Compound; Space group; System; Theory; Remark; Result
MnInO3; P63cm; at 600 K; r2SCAN+U; -; "50% thermal conductivity accumulation frequency at 100 nm grain size 82 cm⁻¹; 90% thermal conductivity accumulation frequency at 100 nm grain size 342 cm⁻¹"
CdCu2GeSe3S; Cm, #8; T/K = 300; r2SCAN; -; "phonon frequency below which 50% of the heat is carried 27 cm⁻¹; phonon frequency below which 90% of the heat is carried 58 cm⁻¹"
silver sulphide; Cmcm, #63; -; r2SCAN; -; "centre of the most intense infrared absorption band 250 cm⁻¹; integrated IR intensity (strongest peak) 128 km/mol; combined IR intensity of all vibrational modes 351 km/mol; highest polar longitudinal optical phonon frequency 302 cm⁻¹"
ZrSr4N4; P-1, #2; -; r2SCAN + spin-orbit coupling; The undoped crystal's own electrons and holes change the coefficient by 10 μV/K or more up to 10¹⁸ per cm³ at 900 K, and the second set's often at heavier doping and lower temperature too. Those values hang on the gap, and on giving electrons and holes the same relaxation time. r2SCAN usually makes a gap too narrow. HSE06 gives these bands a gap of 1.76 eV; undoped electrical conductivity over relaxation time at 900 K 0.0036 ×10¹⁸ per Ω m s